Simulation summary

Calculations on a C atom (in C4H12NSi; bonded to 3 H and Si; one of 2 alike) of the adsorbed product of the step O-H* + SiMe2(NMe2)2 → O-SiMe2(NMe2)* + HNMe2 on OH-terminated α-cristobalite SiO2(101) bearing 4.9 single Si–OH groups per square nanometer (surface coverage 0.61 nm⁻²) with r2SCAN+rVV10 (remark: the product may have lower forms) yield a C-H bond distance of 1.09 Å, a C-Si bond distance of 1.85 Å and a vertical distance above the highest heavy atom of the adsorbate-free surface of 2.7 Å.